DFT results

According to optB88-vdW//rev-vdW-DF2, Ir(cod)Cp adsorbed on Ir(111) precovered with 5.6 CO per nm² (1.61 nm² cell, cod: 1,5-cyclooctadiene) (remark: the same calculation in rev-vdW-DF2 missed its lab check on clean surfaces) has a formation energy (against Ir(cod)Cp(g)) of -1.32 eV and a change in adsorption energy from the clean surface (positive if weaker) of -0.03 eV.
According to DFT (r2SCAN), an O atom (bonded to 1 In and 3 Zn; 3.80 Å from the defect) at an O vacancy holding one H (charge +1; as H on metal; the missing O was bonded to 3 In and 1 Zn; nearest metals In at 2.0 Å, In at 2.3 Å, Zn at 2.6 Å, In at 2.7 Å and In at 3.6 Å) in a-In-Zn-O (cation ratio In:Zn = 1:3) (remark: not checked against measurements; a learned potential made the glass; without the cell's charged background, about 0.2 eV higher per unit of positive charge; with the core hole its sign may differ) has an initial-state O 1s binding-energy shift (relative to its element's mean in the defect-free film) of -0.03 eV and an initial-state O 1s binding-energy shift (relative to the same atom without the defect) of 0.17 eV.
At the DFT (r2SCAN) level, the N-P pair (interstitial N and P on Ru's site) in Ru (space group P63/mmc) (96-site supercell, 1.67 Å apart, sharing no host neighbours, N beside 3 Ru) shows a displacement of P off the lattice site of 0.55 Å.
According to DD-r²SCAN, the C_Si–N_C center in 3C-SiC (most stable configuration of each charge state) (remark: not checked against measurements) has a transition level above valence band (+1/0) of 1.82 eV, a pressure coefficient of the transition level's height above the valence band (+1/0) of 8 meV/GPa and a pressure coefficient of the transition level's depth below the conduction band (+1/0) of -10 meV/GPa.